Simulation summary

HfZr$_{3}$O$_{8}$ [I$\bar{4}$2m, tetragonal], neutral oxygen vacancy (VO) (next to 2 Zr), supercell of 24 atoms / DFT-PBE / calculated largest energy gap near the Fermi level 2.543 eV / calculated highest occupied to lowest unoccupied eigenvalue gap 0.990 eV